With DFT-LDA, we obtain for tetragonal YC2 (I4/mmm) a lowest optical phonon at the zone centre (negative if imaginary) of 354.4 cm⁻¹.
Calculations on CaH₂CdO₂Cl₂ (P3m1) with MACE-MPA-0+D3(BJ) (machine-learned potential) yield a lowest optical phonon at the zone centre (negative if imaginary) of 36.38 cm⁻¹.
Calculations on Al₂GaB₂N₅ (Imm2) (at 2 GPa) with r2SCAN meta-GGA yield a lowest optical phonon at the zone centre (negative if imaginary) of 184.4 cm⁻¹, a mean lattice thermal conductivity at 300 K of 50.22 W/(m K) and a mean lattice thermal conductivity at 300 K with a single isotope of each element of 52.30 W/(m K).
Calculations on Ag₂Sb (Fm3̄m) with DFT-LDA yield a lowest optical phonon at the zone centre (negative if imaginary) of 103.0 cm⁻¹.
With HSE06 hybrid DFT, we obtain for TaTi₅ (P1̄) a lowest optical phonon at the zone centre (negative if imaginary) of -125.7 cm⁻¹.
Calculations on Mg6IrPd2 (P-3m1) with PET-OMAD-S (machine-learned potential) yield a lowest optical phonon at the zone centre (negative if imaginary) of 60.42 cm⁻¹.
Calculations on SrCs₂F₄ (I4/mmm) (-1% biaxial strain in the (001) plane) with r2SCAN meta-GGA yield a lowest optical phonon at the zone centre (negative if imaginary) of 41.26 cm⁻¹, a mean electronic relative permittivity of 2.174, a long-wavelength refractive index (mean over directions) of 1.474 and a birefringence (extraordinary less ordinary index) of 0.011.
Calculations on Ir₂VTiO₈ (Immm) with SevenNet-0 (machine-learned potential) yield a lowest optical phonon at the zone centre (negative if imaginary) of -74.26 cm⁻¹.
With DFT (PBEsol), we obtain for Ag3Te2 (P-3m1) a lowest optical phonon at the zone centre (negative if imaginary) of 69.03 cm⁻¹, a resistivity from phonons at 300 K (in the basal plane) of 25.84 μΩ cm, a resistivity from phonons at 300 K (along c) of 41.79 μΩ cm, an electron-phonon coupling constant λ of 0.372 and an electrons' mean free path at 300 K of 7.654 nm.
With LC-ωPBE, we obtain for Zn₂BeCdS₄ (P3m1) a lowest optical phonon at the zone centre (negative if imaginary) of 47.25 cm⁻¹.
Calculations on YCs₂SbTe₄ (P2/m) with PET-OMat-S (machine-learned potential) yield a lowest optical phonon at the zone centre (negative if imaginary) of 34.47 cm⁻¹.
Calculations on NbTaGe (Fmmm) (-2% uniaxial strain along [001]) with SevenNet-0 (machine-learned potential) yield a lowest optical phonon at the zone centre (negative if imaginary) of 64.98 cm⁻¹.